Calculated properties

Within DD-PBE0 on HSE06 geometries, the carbon self-interstitial in 4H-carborundum (P63mc) (4H polytype, charge -1, spin 1/2, about Cs symmetry, nucleus: C with 1 C at 1.43 Å and 3 Si at 1.78 to 2.03 Å, part of the defect, 1.43 Å from the atom with the most spin) is found to have an isotropic ¹³C hyperfine coupling constant of -6.39 MHz, a dipolar ¹³C hyperfine coupling constant T (A∥ = a_iso + 2T) of 11.3 MHz and a spin density integrated over the atom's Voronoi cell of 0.090 electrons.